Computed values

| Crystal | Space group | System | Functional | Remark | Lowest optical-branch frequency at the BZ center (negative for an imaginary mode) [1/cm] |
|---|---|---|---|---|---|
| IrAgZnGa | F-43m | - | PET-OMat-S (machine-learned potential) | - | 95.03 |
| FeCo4Pt | F-43m | - | hybrid DFT (HSE06) | doubtful: the run may have ended in a false, metastable or unconverged electronic or spin state | -244.1 |
| Lu₆Cu₂ZnAg₃ | I4mm | - | DFT (PBEsol) | - | 50.35 |
| La₂Rh₄CuBi₃ | P4̄m2 | - | DFT (PBEsol) | - | 34.12 |
| Sc2TiAs3 | P-3m1 | - | MACE-MPA-0 (machine-learned potential) | - | 117.8 |
| UCd | P4/mmm | - | DFT (PBEsol) | - | 92.19 |
| VNi₅ | Cmmm | - | MEAM (force field) | doubtful: it relaxed to a cell whose proportions differ from the given one's by over 8% | 123.2 |
| CoRh | P4/nmm | - | MACE-MPA-0 (machine-learned potential) | - | 126.8 |
| CCl₃F₃Si | C2/m | at p = 2 GPa | rVV10 | - | 15.57 |
| K₂Ga₂As₃ | P2₁/c | [100] axis strained uniaxially by +0.75% | DFT (PBEsol) | - | 27.41 |
| FeAlPb | I4mm | - | DFT (PBEsol) | - | 75.10 |
| Sn₃Bi₂Se₆ | P3̄1m | - | PET-MAD-S 1.6 (machine-learned potential) | - | -49.98 |
| Li₂CdMg | F4̄3m | - | DFT (r2SCAN) | - | 158.3 |
| TiSiO₄ | Cmmm | in the unit cell of GeSiO₄ | DFT (PBEsol) | - | 113.3 |
| ReNi₄ | I4/m | - | DFT (PBEsol) | - | 181.7 |
| HfFeGa₂ | Cmcm | - | DFT (PBEsol) | - | -83.35 |
| AlCu₅ | P2/m | - | DFT (PBEsol) | - | 84.27 |
| CaZnPH | P6₃mc | - | SevenNet-l3i5 (machine-learned potential) | - | 76.32 |
| Li2NiIn | F-43m | - | PET-OMat-S (machine-learned potential) | - | 153.7 |
| Hf3TiAu6 | Amm2 | - | PET-OMat-S (machine-learned potential) | - | -40.12 |
| IrFeZn₆ | Pmm2 | - | MACE-MPA-0 (machine-learned potential) | not the ground state | 63.23 |
| MgIr₂O₆ | P4̄2₁m | - | MACE-MPA-0 (machine-learned potential) | - | 93.94 |
| Mn₅Tl₂Al | I4/mmm | - | MACE-MPA-0 (machine-learned potential) | not the ground state; doubtful: it relaxed to a cell whose proportions differ from the given one's by over 8% | 62.11 |
| YbB₁₂ | Fm3̄m | in the unit cell of PuB₁₂ | PET-OMat-S (machine-learned potential) | - | 156.8 |